Simulation summary

We ran DFT (LDA) on the (100) surface of LiMnAs (P4/nmm) (5.7 Å film) (remark: not the ground state) and found that its work function is 3.56 eV. When the (100) surface of CaMnBi2 (P4/nmm) (6.8 Å film) is calculated with DFT-PBE (remark: not the ground state), the work function is 3.67 eV. When an atomically thin sheet of HfS2Se2Sn is calculated with HSEsol (remark: doubtful: the step to a band edge, which was taken from another method's bands, may not hold here), the work function is 6.37 eV. We ran PBE+D3(BJ) on the trigonal Te(0001) surface (P3_121, #152) (thickness t = 9.9 Å) and found that its work function is 4.36 eV. When Te (A8, P3121) is measured, the work function is 4.76 eV (photoelectric). We ran DFT-PBE on the B27 SiTi(100) surface (thickness t = 9.8 Å) and found that its work function is 2.98 eV. We ran DFT (LDA) on a sheet of SnSTe (P3m1) (3 layers) (remark: doubtful) and found that its work function is 5.07 eV. When a thin film exposing the (10-11) face of Al2Li3 (approx. thickness: 11 Å, orientation: {411} (parent cubic basis)) is calculated with PBE+D3, the work function is 3.25 eV. We ran WC on the C11b Si2W(001) surface (thickness t = 15.6 Å) and found that its work function is 4.53 eV. As measured, Si2W (I4/mmm) has a work function of 4.7 eV (300 K). We ran DFT-PBEsol on the AgAlCu(100) surface (C2/m, #12) (thickness t = 6.6 Å) and found that its work function is 4.64 eV. When a sheet of VHfS4 (P2/m) (2 layers) is calculated with DFT (LDA) (remark: doubtful), the work function is 5.83 eV. When an atomically thin sheet of Br2TiZr (P3m1, #156) (number of layers: 3) is calculated with PBE+D3(BJ) (remark: doubtful), the work function is 4.11 eV. We ran DFT (r2SCAN) on the costibite CoSSb(100) surface (Pmn2_1, #31) (thickness t = 8.9 Å) and found that its work function is 4.89 eV. When a (001) film of MoFe2B4 (about 12 Å thick, with Os for the outermost Fe) is calculated with DFT-PBE, the work function is 5.19 eV. We ran DFT-PBEsol on the CoNiSi4(11-20) surface (R-3m, #166) (thickness t = 7.5 Å) and found that its work function is 5.04 eV. We ran DFT-PBEsol on the NW(10-10) surface (P6_3mc, #186) (thickness t = 7.6 Å) and found that its work function is 4.54 eV. In the lab, NW (phase not stated) shows a work function of 5 eV. We ran DFT-PBE on the (111) surface of L12 AgPt3 (Pm-3m) (9.1 Å film) and found that its work function is 5.34 eV. We ran DFT (r2SCAN) on the Si4TiZr(001) surface (P2/c, #13) (thickness t = 4.3 Å) and found that its work function is 3.64 eV. When the AlCu(10-11) surface (R-3m, #166) (thickness t = 7.2 Å) is calculated with DFT-PBE, the work function is 4.29 eV. When an atomically thin sheet of MoTe4W (Pmn2_1, #31) (1-layer slab) is calculated with DFT-PBE, the work function is 4.31 eV. We ran DFT (LDA) on a sheet of 1T-PtSe2 (P-3m1) (5 layers) and found that its work function is 5.06 eV. When the MoTaW(11-20) surface (P3m1, #156) (thickness t = 9.1 Å) is calculated with DFT-PBE, the work function is 4.59 eV. When the Cu2O3Sr(100) surface (Pmmn, #59) (thickness t = 3.9 Å) is calculated with DFT-PBEsol, the work function is 4.54 eV. When the CoGe3Pd2Ti3(010) surface (Amm2, #38) (thickness t = 11.5 Å) is calculated with WC, the work function is 3.71 eV. We ran DFT (r2SCAN) on the (10-10) surface of MnBi (P63/mmc) (14.6 Å film) and found that its work function is 4.34 eV. We ran DFT-PBE on the (110) surface of LiPd2Sb (Fm-3m) (9.0 Å film) and found that its work function is 4.15 eV. When the Mg(001) surface (Fm-3m, #225) (thickness t = 15.8 Å) is calculated with DFT-PBEsol, the work function is 3.67 eV. Experiment gives Mg (P63/mmc) a work function of 3.7 eV (approximate value). When the cubic CTa(110) surface (thickness t = 9.4 Å) is calculated with DFT-PBEsol, the work function is 4.07 eV. When CTa (Fm-3m) is measured, the work function is 3.8 eV. When the AgCoCu(11-20) surface (P3m1, #156) (thickness t = 5.3 Å) is calculated with DFT (r2SCAN) (remark: not the ground state), the work function is 4.27 eV. We ran DFT-PBEsol on the (010) surface of Zr4CN (Cmmm) (7.7 Å film) and found that its work function is 3.25 eV. We ran DFT-PBEsol on the T′-phase CuLa2O4(100) surface (thickness t = 9.9 Å) and found that its work function is 4.33 eV. When the LiNa2O4Sb(11-20) surface (P-6m2, #187) (thickness t = 7.2 Å) is calculated with DFT-PBEsol, the work function is 4.34 eV. We ran DFT (r2SCAN) on the (11-20) surface of WC-type NbN (P-6m2) (7.3 Å film) and found that its work function is 4.13 eV. Experiment gives NbN (phase not stated) a work function of 3.92 eV.